Computed values

compound & case & method & remark & result \\
\hline
(101) surface of α-cristobalite SiO₂ with NH₂ at a coverage of 4.9 nm⁻² & Zr atom (in C6H18N3Zr; bonded to 3 N, and to 2 N of the surface) of the adsorbed product of the step N-H* + Zr(NMe2)4 → N-Zr(NMe2)3* + HNMe2, coverage 0.61 per nm² & HSE06 ΔSCF on r2SCAN+rVV10 geometries & not checked against measurements; one of several forms of this termination; the surface is metastable, as it has a lower form; the product may have lower forms; less sure for a transition metal in a compound & core-level Zr 3d5/2 binding-energy shift (relative to Zr bonded to 4 N in gaseous Zr(NMe2)4) -0.51 eV \\
corundum (alumina) & Pt in an interstitial position (Ptᵢ), net spin 0 μB at charge 0 and 1 μB at charge -1, in a metastable form at charge 0 & HSE06 hybrid DFT & one charge is never the lowest (negative U); from an extrapolated curve; such values missed their lab check & relaxation energy (charge -1, from the geometry of charge 0) 2.27 eV \\